Computed values

r2SCAN meta-GGA run on RhAl7 in Fm-3m finished: lightness (L*) = 87, a* (CIELAB colour) = 1, CIELAB b* = -2, C*_ab = 2
r2SCAN meta-GGA run on NbPd2Pt2 in C2/m, No. 12 finished: lightness (L*) = 82, a* (CIELAB colour) = 1, CIELAB b* = -3, C*_ab = 3
r2SCAN meta-GGA run on As4Hf3Sc in I4/mmm, No. 139 finished: lightness (L*) = 66, a* (CIELAB colour) = -1, CIELAB b* = 0.00, C*_ab = 1
r2SCAN meta-GGA run on Co8In in I4/mmm finished: lightness (L*) = 86, a* (CIELAB colour) = -3, CIELAB b* = 10, C*_ab = 10
r2SCAN meta-GGA run on BaPd2Ag10 in Fmmm finished: lightness (L*) = 83, a* (CIELAB colour) = 2, CIELAB b* = 10, C*_ab = 10
r2SCAN meta-GGA run on Ag2La8Mg in C2/m, No. 12 finished: lightness (L*) = 86, a* (CIELAB colour) = -1, CIELAB b* = 5, C*_ab = 5
r2SCAN meta-GGA run on Co3MgP2 in C2/m, No. 12 finished: lightness (L*) = 76, a* (CIELAB colour) = 2, CIELAB b* = 3, C*_ab = 3
r2SCAN meta-GGA run on NbNi3Al2 in P4/mmm finished: lightness (L*) = 72, a* (CIELAB colour) = -3, CIELAB b* = -4, C*_ab = 5
r2SCAN meta-GGA run on Au4MgY5 in P4/mmm, No. 123 finished: lightness (L*) = 73, a* (CIELAB colour) = 4, CIELAB b* = 7, C*_ab = 8
r2SCAN meta-GGA run on B3Mg3Pt4 in I-43d, No. 220 finished: lightness (L*) = 79, a* (CIELAB colour) = 0.00, CIELAB b* = 8, C*_ab = 8
r2SCAN meta-GGA run on RhPdZn4 in C2/m finished: lightness (L*) = 79, a* (CIELAB colour) = 2, CIELAB b* = 4, C*_ab = 5
r2SCAN meta-GGA run on IrRh3Zn2 in P4/mmm, No. 123 finished: lightness (L*) = 86, a* (CIELAB colour) = 0.00, CIELAB b* = 1, C*_ab = 1